When a 5-layer stack of BN in Ab Bc Cb Bc Ca stacking (stacking written from the bottom layer up, anion sites capitalized) is calculated with r²SCAN+rVV10 (remark: not checked against measurements), the average electrostatic potential at the atoms of layer 5 relative to those of layer 4 (layers numbered from the bottom) is 90.9 mV and the net electron transfer from layer 4 to the overlying layer 5 is -2.96 ×10¹² cm⁻².
When 5L-WS2 in the AbA/BcB/AbA/CaC/AbA stacking configuration (stacking written from the bottom layer up, anion sites capitalized) is calculated with r²SCAN+rVV10 (remark: not checked against measurements), the average electrostatic potential at the atoms of layer 5 relative to those of layer 4 (layers numbered from the bottom) is -60.5 mV and the net electron transfer from layer 4 to the overlying layer 5 is 1.73 ×10¹² cm⁻².